When La2NiIn4Ge2 (I4/mmm) is calculated with PBEsol, the mean atomic volume is 23.0 A^3/atom.

We ran PBEsol on Y3GaO6 (Cmc21) (-1% biaxial strain in the (001) plane) and found that its mean atomic volume is 12.9 A^3/atom.

When CaCu2O3 (Pmmn) is calculated with r2SCAN, the mean atomic volume is 12.2 A^3/atom.

We ran PET-OMAD-S (machine-learned potential) on Hf4MnRh3 (P4/mmm) (+0.8% [110] uniaxial strain) and found that its mean atomic volume is 16.5 A^3/atom.